Simulation summary

crystal & space group & case & theory & remark & result & experimental value \\
\hline
monoclinic LaBiOS$_{2}$ & - & - & r²SCAN+rVV10 & - & formation energy per atom -1.98 eV/atom & - \\
Ba$_{2}$ThTiO$_{6}$ & R$\bar{3}$ & - & hybrid DFT (HSE06) & - & calculated electronic band gap 4.46 eV & - \\
La$_{2}$Tm$_{3}$Ru$_{2}$ & P$\bar{1}$ & - & DFT-PBEsol & - & density ρ 9.19 g cm⁻³; DOS at the Fermi level 0.88 per eV per atom & - \\
Ba$_{4}$Mn$_{4}$MoO$_{3}$(PO$_{4}$)(P$_{2}$O$_{7}$)$_{3}$ & P1 & - & r²SCAN+U, without spin-orbit coupling, averaged at 300 K, over all directions & or more & average hole effective mass 50.00 m0 & - \\
Th$_{3}$AsSe$_{2}$ & Immm & - & DFT (r2SCAN) & - & volume per atom 26.6 A^3/atom & - \\
Rb$_{2}$BiSb & P2$_{1}$2$_{1}$2$_{1}$ & - & r²SCAN+rVV10 & - & volume per atom 43.5 A^3/atom & - \\
AlWO$_{4}$ & P2$_{1}$/c & (011) surface & r²SCAN+U & - & surface energy γ 1.52 J m-2 & - \\
Ca$_{4}$Sn$_{3}$Te$_{7}$ & R$\bar{3}$m & - & HSE06 with spin-orbit coupling & - & difference between the direct and fundamental band gaps (HSE06+SOC) 0.00 eV; HSE06 energy gap without minus with spin-orbit interaction 0.20 eV & - \\
Ba$_{3}$BiO & Pm$\bar{3}$m & - & r²SCAN+rVV10 & - & density ρ 6.67 g cm⁻³; energy relative to the most stable decomposition products 25 meV per atom; E$_{coh}$ 4.17 eV/atom; DOS at the Fermi level 0.53 per eV per atom & - \\
CsLu3Zr2N6 & P-3m1 & - & DFT (r2SCAN) & - & K$_{0}$ 153 GPa & - \\
Sr$_{16}$Mn$_{8}$O$_{29}$ & P1 & - & r²SCAN+U & - & shear modulus 68 GPa; elastic modulus (E) 171 GPa & - \\
B2 HfRu & Pm$\bar{3}$m & (100) surface & DFT (r2SCAN) & - & work function φ 3.24 eV & - \\
EuMgHg10Se4S8 & P1 & (10-1) surface & r²SCAN+rVV10 & - & surface energy γ 0.42 J m-2 & - \\
FeRuAl$_{4}$ & F222 & (011) surface & DFT (r2SCAN) & - & surface energy γ 1.86 J m-2 & - \\
Cs$_{15}$Ca$_{16}$NiI$_{16}$Br$_{32}$ & Cm & - & r²SCAN0 & the magnetic order is undecided & maximum local magnetic moment 0.97 μB; μ_0M_s 0.00 T & - \\
Bi$_{6}$RuO$_{12}$ & P$\bar{1}$ & (01$\bar{1}$) surface & DFT (r2SCAN) & - & work function φ 4.50 eV & - \\
BeAl2O4 & R-3 & - & DFT (r2SCAN) & - & K$_{0}$ 173 GPa & BeAl2O4 (Pnma): bulk modulus = 242 GPa \\
Ca$_{4}$Ge$_{2}$S$_{3}$ & R$\bar{3}$m & - & r²SCAN+rVV10 & - & density ρ 3.22 g cm⁻³; E$_{coh}$ 4.76 eV/atom & - \\
Sn$_{2}$AsTe & P2/m & - & r²SCAN+rVV10 & - & K$_{0}$ 36 GPa & - \\
TlAg$_{3}$F$_{6}$ & P2$_{1}$/c & - & r²SCAN+rVV10 & - & electron DOS mass 0.46 m0; density of states effective mass of holes m$_{dh}$ 12.25 m0; minimum CB to CB+1 separation ΔE$_{min}$ around the CBM 2.14 eV; electron effective mass in the lightest direction 0.42 m0; electron effective mass in the heaviest direction 0.50 m0; energy separation between the CBM and the opposite-spin conduction band edge 0.00 eV & - \\
Si35C37 & P-4m2 & - & DFT (r2SCAN) & - & volume per atom 10.2 A^3/atom & - \\
ZrIrAl & Pnma & - & DFT (r2SCAN) & - & shear modulus 40 GPa; elastic modulus (E) 112 GPa & - \\
BaCu$_{2}$VO$_{5}$ & P2$_{1}$2$_{1}$2$_{1}$ & (001) surface & the study of adsorption in HSE06+D4 (starting from r²SCAN's structures) & - & E$_{ads}$ of H$_{2}$O (HSE06+D4) -0.94 eV & - \\
Zn8P2SeS3Br2 & P1 & - & the study of doping limits (r²SCAN, against HSE06's band edges) & - & n-type doping limit below the conduction band minimum 1.14 eV; p-type Fermi level limit above E$_{v}$ 1.00 eV; minimum of the electron and hole doping limits 1.00 eV & - \\